crystal & space group & case & functional & distance of the dopant's acceptor level from the nearer band edge [eV] \\
\hline
MgCdGe$_{2}$P$_{4}$ & I$\bar{4}$ & Ga-for-Ge substitution & derived from HSE06, and from the study of a defect (r2SCAN, against HSE06's band edges) & 0.14 \\
Ra$_{3}$Sn$_{2}$S$_{7}$ & P2$_{1}$/c & K-for-Ra substitution & derived from HSE06, and from the study of a defect (r2SCAN+rVV10, against HSE06's band edges, with one trapped carrier's self-interaction removed) & 0.76 \\
m-zirconium(IV) oxide & - & Sc-for-Zr substitution & derived from HSE06, and from the study of a defect (r2SCAN, against HSE06's band edges) & 0.88 \\